Q: What does PBEsol give for neutral Ag on the Ni site (AgNi) in AgMg2Ni [No. 123] (periodic cell with 32 atoms)?
A: The density of states within about 0.4 eV of the Fermi energy is 0.405 states/eV per atom.

Q: What does WC give for Y4CoCuS2 [Pm]?
A: The density of states within about 0.4 eV of the Fermi energy is 0.678 states/eV per atom.

Task: estimate the vdW-DF result for a neutral In-on-Ga antisite in Ba3In3Ga2 [P63/mmc] (32-atom cell).
Answer: density of states within about 0.4 eV of the Fermi energy 0.529 states/eV per atom

Task: estimate the WC result for LaNiPt2 [No. 12].
Answer: density of states within about 0.4 eV of the Fermi energy 0.781 states/eV per atom and largest local spin magnetic moment μ_spin 0.001 μ_B

Q: What does SCAN+rVV10 give for palladium?
A: The density of states within about 0.4 eV of the Fermi energy is 1.745 states/eV per atom.

Task: estimate the LDA result for S6SnTi2 [No. 162].
Answer: density of states within about 0.4 eV of the Fermi energy 0.245 states/eV per atom

Q: What does optB88-vdW give for a neutral vacancy on the Co sublattice (VCo) in Co2NiW [No. 123] (periodic cell with 32 atoms)?
A: The density of states within about 0.4 eV of the Fermi energy is 0.888 states/eV per atom.

Task: estimate the r2SCAN result for a substitutional W impurity at the Sc site (WSc) in CuGa2Sc [No. 123] (1 out of 8).
Answer: density of states within about 0.4 eV of the Fermi energy 0.417 states/eV per atom

Q: What does rev-vdW-DF2 give for Zr5Te6 [P-3m1]?
A: The density of states within about 0.4 eV of the Fermi energy is 0.621 states/eV per atom.

Q: What does SG4 give for La6RuNi4Al3Sn [P-6m2]?
A: The density of states within about 0.4 eV of the Fermi energy is 0.865 states/eV per atom.

Q: What does SG4 give for a substitutional Ru impurity at the Ir site (RuIr) in BaGa9Ir2 [No. 191] (1 out of 4)?
A: The density of states within about 0.4 eV of the Fermi energy is 0.211 states/eV per atom.

Q: What does PBEsol give for Mn8N [No. 225] (remark: doubtful)?
A: The density of states within about 0.4 eV of the Fermi energy is 1.014 states/eV per atom, the spin polarization ratio near the Fermi energy is -15.33 % and the largest local spin magnetic moment μ_spin is 2.058 μ_B.

Task: estimate the LDA result for Se2Y3 [No. 166].
Answer: density of states within about 0.4 eV of the Fermi energy 0.803 states/eV per atom

Task: estimate the PBEsol result for a neutral Ni-on-Co antisite in MnFe5CoNi [Immm] (32-atom cell).
Answer: density of states within about 0.4 eV of the Fermi energy 1.218 states/eV per atom, spin polarization ratio near the Fermi energy -7.15 %, net spin magnetisation per cell 64.1 μ_B and largest local spin magnetic moment μ_spin 2.474 μ_B

Task: estimate the r²SCAN+SOC result for BaOs4Sb12 [No. 204].
Answer: density of states within about 0.4 eV of the Fermi energy 0.592 states/eV per atom

Q: What does HSE06 give for Th3P4-type La3Te4?
A: The density of states within about 0.4 eV of the Fermi energy is 0.638 states/eV per atom.

Q: What does PBEsol give for a substitutional Ti impurity at the Ta site (TiTa) in HfN6Nb3Ta2 [No. 187] (1 out of 8)?
A: The density of states within about 0.4 eV of the Fermi energy is 0.248 states/eV per atom.

Q: What does r2SCAN give for a substitutional vanadium impurity at the Al site (next to 6 Al and 6 Co) in Al5Co2 [No. 194] (1 out of 20)?
A: The density of states within about 0.4 eV of the Fermi energy is 0.315 states/eV per atom.

Q: What does HSE12s give for a substitutional P impurity at the S site (PS) (4-fold site) in hexagonal copper(II) sulphide (dopant: P, 16.7%)?
A: The density of states within about 0.4 eV of the Fermi energy is 0.248 states/eV per atom.

Task: estimate the TASK result for BaCaCu8P4 [C2/m].
Answer: density of states within about 0.4 eV of the Fermi energy 0.327 states/eV per atom

Task: estimate the OFR2 result for a substitutional Ag impurity at the Ir site (AgIr) in Ir2Mg2Si [No. 12] (1 out of 12).
Answer: density of states within about 0.4 eV of the Fermi energy 0.370 states/eV per atom

Q: What does WC give for a neutral C interstitial (C_{i}) in ordered Ge0.5Si3.5C [No. 160] (periodic cell with 30 atoms)?
A: The density of states within about 0.4 eV of the Fermi energy is 0.135 states/eV per atom.

Task: estimate the r²SCAN+D3(BJ) result for neutral Te on the Se site (TeSe) (next to 3 Hf) in ordered Hf0.5Zr0.5SeTe [No. 164] (periodic cell with 48 atoms).
Answer: density of states within about 0.4 eV of the Fermi energy 0.157 states/eV per atom

Task: estimate the r²SCAN+rVV10 result for a substitutional Al impurity at the Si site (AlSi) (site 1 of 2) in Ca3N3Ni4Si4 [No. 139] (dopant: Al, 25%).
Answer: density of states within about 0.4 eV of the Fermi energy 0.257 states/eV per atom